Computed values

InGaZnO₄ in the amorphous state, O atom (bonded to 3 Ga; 2.61 Å from the defect) at an O vacancy holding two H (charge +2; as one H on metal and a hydroxyl; the missing O was bonded to 1 In and 2 Ga; nearest metals Ga at 1.9 Å, Ga at 2.1 Å, In at 2.3 Å, Zn at 2.9 Å and Zn at 3.1 Å) by r²SCAN (remark: such values missed their lab check; a learned potential made the glass; includes a lasting rearrangement of the glass) => C_Q(¹⁷O) 5.59 MHz, asymmetry parameter η of the electric field gradient tensor 0.30